At the LAK on r2SCAN geometries level, an In atom (neighbours O at 2.10, 2.17, 2.19, 2.21, 2.25 and 2.34 Å; nearest metal Ga at 2.97 Å; 4.35 Å from the defect) at an O vacancy (charge +1; the missing O was bonded to 1 Ga and 2 Zn; nearest metals Ga at 1.7 Å, Zn at 2.1 Å, Zn at 2.4 Å, Ga at 3.2 Å and Ga at 3.4 Å) in amorphous InGaZnO4 (remark: a learned potential made the glass; it may ionize in a larger cell; this form is never the stable one in HSE06) shows a s-orbital spin population in the atom's PAW sphere of 0.002 electrons, an atomic p spin population (PAW sphere) of 0.000 electrons and a d spin density integrated over the atom's PAW sphere of 0.000 electrons.